| compound | case | functional | remark | result |
|---|---|---|---|---|
| Cmcm ScSi(010) on P-3m1 ThCu2P2(10-11) | - | r2SCAN+rVV10 | - | smallest cross-interface atomic separation 2.38 Å; interface dipole potential -1.05 eV |
| Mn3Ir/amorphous SiO2 | - | r2SCAN with HSE06 band edges | a learned potential made the glass; doubtful | hole barrier height 4.631 eV |
| AlP(001)–YB12 interface | - | r²SCAN | - | interface energy 1.55 J/m² |
| crystalline MoNb/amorphous HfO2, interfacial oxygen 4.5 nm⁻² | - | r2SCAN with HSE06 band edges | a learned potential made the glass; doubtful | hole barrier height 3.772 eV |
| Fm-3m YSb(100) on R-3m Sr3P2O8(01-12) | - | r2SCAN+rVV10 | - | smallest cross-interface atomic separation 2.34 Å; interface dipole potential 1.80 eV |
| LaPt2(110) (Fd-3m) on an AlP(110) (F-43m) substrate | - | r2SCAN+rVV10 | this method failed a lab check: work of separation | ideal work of separation (W_sep) 2.06 J/m² |
| Al2O3(01-12) (R-3c) on a MgSb2O6(101) (P4_2/mnm) substrate | - | r2SCAN+rVV10 | - | ideal work of separation (W_sep) 1.53 J/m²; smallest cross-interface atomic separation 1.81 Å; interface dipole potential -0.66 eV |
| P42/mnm SnO2(101) on P42/mnm TiO2(100) | - | r2SCAN+rVV10 with HSE06 band edges | - | VBM of SnO2 relative to TiO2 -0.33 eV; CBM of SnO2 relative to TiO2 -0.85 eV |
| GaN(110) (F-43m) covered by AgInTe2(110) (I-42d) | - | r2SCAN+rVV10 with HSE06 band edges | - | VBM of AgInTe2 relative to GaN 1.32 eV; CBM of AgInTe2 relative to GaN -0.89 eV |
| Pnma ScAlO3(100) on Pca21 HfO2(110) | - | r2SCAN+rVV10 with HSE06 band edges | - | VBM of ScAlO3 relative to HfO2 -0.96 eV; CBM of ScAlO3 relative to HfO2 -0.46 eV |
| TiAl-terminated Ti3AlN(001)/Ag(111) interface | - | r2SCAN+rVV10 | - | separation work 2.50 J/m²; W_adh (upper limit 2 × metal surface energy) 2.48 J/m²; contact angle 0 degrees; interface spacing 2.34 Å |
| Ni(111) on V2O5(001) (shcherbinaite structure) | - | r2SCAN+rVV10 | this method failed a lab check: a work of adhesion's change between two substrates | separation work 1.44 J/m²; W_adh (upper limit 2 × metal surface energy) 1.44 J/m²; contact angle 115 degrees |
| TaSb2(001) (C2/m) on an YbIn(110) (Pm-3m) substrate | - | r2SCAN+rVV10 | - | ideal work of separation (W_sep) 2.36 J/m²; smallest cross-interface atomic separation 2.80 Å; Φ(TaSb2) − Φ(YbIn) 0.11 eV |
| amorphous La0.9Ba0.1O1.45 deposited on 4H-SiC | - | r²SCAN | a learned potential made the glass | density of the insulating layer 5.847 g/cm³; ε_inf (insulator) 4.085 |
| CuAlTe2(001) (I-42d) covered by CdSnP2(100) (I-42d), fit 2 | - | r2SCAN+rVV10 | not checked against measurements | VBM of CdSnP2 relative to CuAlTe2 -0.84 eV; CBM of CdSnP2 relative to CuAlTe2 -1.57 eV |
| largely disordered MgZn on amorphous Al2O3 | - | r²SCAN | a learned potential made the glass; this method failed its lab check | effective work function (EWF) 3.460 eV |
| Cu6Sn5(001) (C2/c) on an Y2BiO2(001) (I4/mmm) substrate | - | r2SCAN+rVV10 | - | ideal work of separation (W_sep) 2.18 J/m²; smallest cross-interface atomic separation 2.81 Å; Φ(Cu6Sn5) − Φ(Y2BiO2) 0.43 eV |
| PbTiO3(100) (P4mm) on a MgF2(110) (P4_2/mnm) substrate | - | r2SCAN+rVV10 | - | ideal work of separation (W_sep) 0.81 J/m²; smallest cross-interface atomic separation 2.00 Å; interface dipole potential -0.86 eV |
| P6/mmm NbAu2(11-20) on P21/m Zn3Mo2O9(001) | - | r2SCAN+rVV10 | this method failed a lab check: work of separation | ideal work of separation (W_sep) 1.66 J/m² |
| Al0.25Ga0.75N/GaN(0001) heterojunction with an interfacial Cu interstitial | 0.95×10¹⁴ per cm² | r²SCAN | - | ΔE_seg (GaN bulk → interface) -0.06 eV; ΔE_seg (Al0.25Ga0.75N bulk → interface) -0.02 eV |
| Pm-3m ScAl3(100) on R-3m NaN3(01-12) | - | r2SCAN+rVV10 | this method failed a lab check: work of separation | ideal work of separation (W_sep) 0.57 J/m² |
| CdSe(0001)–C49-TiSi2 interface | - | r²SCAN | - | interface energy -0.01 J/m² |
| AlInAs2(112) (P-4m2) [zincblende (110)] covered by SrIn2O4(001) (Pnma) | - | r2SCAN+rVV10 with HSE06 band edges | - | VBM of SrIn2O4 relative to AlInAs2 -2.65 eV; CBM of SrIn2O4 relative to AlInAs2 -0.56 eV |
| I4/m Nb5Se4(110) on C2/c BiVO4(11-1) | - | r2SCAN+rVV10 | - | smallest cross-interface atomic separation 2.03 Å; interface dipole potential -0.32 eV |